Computed values

PET-OMat-S (machine-learned potential) gives PbNbO3 in Pm-3m a Voigt–Reuss–Hill shear modulus of 60.61 GPa, an isotropic Young's modulus in the Voigt–Reuss–Hill (VRH) scheme of 163.1 GPa, a C11 of 315.1 GPa, a C12 of 106.3 GPa, a C44 of 41.42 GPa and a ν (Hill average) of 0.345. MACE-MPA-0 (machine-learned potential) gives Ag1 Al1 Cu1 Pt1 in Pmmm a Voigt–Reuss–Hill shear modulus of 49.24 GPa, an isotropic Young's modulus in the Voigt–Reuss–Hill (VRH) scheme of 133.2 GPa, a ν (Hill average) of 0.353, a polycrystalline longitudinal sound velocity of 4.404 km s⁻¹, a polycrystalline transverse sound velocity of 2.100 km s⁻¹ and a θ_D^el of 287.5 K.